VCr₂Ga in No. 40, (100) slab, outermost layer half a layer of Cr, subsurface VCrGa, pattern: 2 of 2 that end so
functional: r2SCAN
surface energy: 2.01 J/m2

TaCrP in Pnma, (001) surface, ending in Cr over P
functional: r2SCAN
surface energy: 2.13 J/m2

ZnRh2Se4 in Fd-3m, Zn on Se's site
functional: r²SCAN with HSE06 band edges
remark: further charges may be stable
unpaired-spin count for q = +1: 1
unpaired-spin count for q = 0: 2

HfSiO4 in I41/amd, Ag migration by the interstitial mechanism, zircon-type, charge 0, unpaired electrons: 1
functional: r2SCAN
energy barrier for migration along [0 0 1]: 0.08 eV

GaAl₂N₃ in No. 9, Mg substitutional on Ga
functional: r²SCAN with HSE06 band edges
remark: further charges may be stable
(0/-1) acceptor level above the valence band: 0.99 eV
(0/-1) acceptor level below the conduction band: 3.58 eV

β-gallium oxide in No. 12, C–Fe defect pair (C_O–Fe_Ga)
functional: r2SCAN
binding energy ((C_O–Fe_Ga)••• formed from C_O••• + Fe_Ga×, > 0 is attractive): 0.42 eV
binding energy ((C_O–Fe_Ga)• formed from C_O• + Fe_Ga×, > 0 is attractive): 0.87 eV
binding energy ((C_O–Fe_Ga)× formed from C_O× + Fe_Ga×, > 0 is attractive): 0.43 eV
binding energy ((C_O–Fe_Ga)′ formed from C_O′ + Fe_Ga×, > 0 is attractive): 0.32 eV
binding energy ((C_O–Fe_Ga)′′ formed from C_O′ + Fe_Ga′, > 0 is attractive): 0.04 eV

CuInHfS4 in Imma, Tb on In's site, in the growth that favours it most
functional: r²SCAN with HSE06 band edges
formation energy (charge 0, Fermi level at VBM): 0.07 eV

CmOAt in No. 129
functional: HSE06
theoretical band gap of the monolayer: 3.63 eV

I-copper tungsten sulfide, Cu vacancy
functional: r²SCAN+rVV10 with HSE06 band edges
(0/-1) acceptor level above the valence band: 0.20 eV
(0/-1) acceptor level below the conduction band: 2.13 eV

CaP₄ in No. 14, (001) slab, outermost layer Ca, subsurface P and, on the other side, outermost layer P, subsurface P and P
functional: r2SCAN
average surface energy: 0.78 J/m2
average of the principal surface stresses (mean of both faces, tension positive): -0.7 N/m

Ag₂Ta₄O₁₁ in No. 167, Ti substitutional on Ta, position 18e, fractional coordinates 0.36, 0, 0.25, with the crystal's decomposition phases as atomic reservoirs
functional: r²SCAN with HSE06 band edges
remark: further charges may be stable
formation energy with the Fermi level at midgap: 0.14 eV

alpha-alumina in No. 167, Fe substitutional on Al
functional: r²SCAN with HSE06 band edges
zero-phonon energy for hole capture at a centre of charge -1: 4.58 eV
relaxation energy E_rel (hole capture, initial charge -1): 1.10 eV
avg. phonon energy (h⁺ capture at q = -1): 90 meV
Huang–Rhys factor S (lower bound, hole capture, q = -1): 12.3
crossing-point barrier for nonradiative multiphonon hole capture by the center in charge state -1: 2.76 eV
emission peak energy for radiative hole capture in charge state -1: 3.48 eV

InAsS3 in Pnma, Dy on In's site
functional: HSE06
remark: 4f levels left out
(+2/0) transition level above the valence band: 0.32 eV
(+2/0) transition level below the conduction band: 1.34 eV

4H-silicon carbide in No. 186, B substitutional on Si complexed with a vanadium substitutional on Si
functional: HSE06
binding energy (Fermi level at the valence band maximum, > 0 is attractive): 0.28 eV
binding energy (Fermi level in the middle of the gap, > 0 is attractive): 0.12 eV
binding energy (Fermi level at the conduction band minimum, > 0 is attractive): -0.39 eV
binding energy (neutral defects, > 0 is attractive): 1.36 eV

SrSc₂S₄ in No. 62, native Sc interstitial
functional: r²SCAN with HSE06 band edges
remark: further charges may be stable
photoluminescence linewidth at room temperature for recombination of a valence-band hole with the defect in charge state +2: 0.41 eV

BeAs₂ in No. 15, As vacancy, site 4e, (x, y, z) = (0, 0.07, 0.25), μ limit with the lowest defect E_form
functional: r²SCAN with HSE06 band edges
remark: further charges may be stable
formation energy (charge +1, Fermi level at VBM): 2.08 eV
formation energy (charge 0, Fermi level at VBM): 2.62 eV